First-principles data

When the Ti-Ti pair (Ti on Cu's site) in Cu in Fm-3m (108-site supercell, 4.40 Å apart, on lattice sites 4.37 Å apart, sharing 2 host neighbours) is calculated with PBEsol on rescaled r2SCAN geometries (remark: the same calculation in r2SCAN missed its lab check on indium's pairs in Cu and Ag; the interaction reaches far, so further shells and periodic images may matter), the binding energy E_b (positive values indicate an attractive interaction) is 0.103 eV.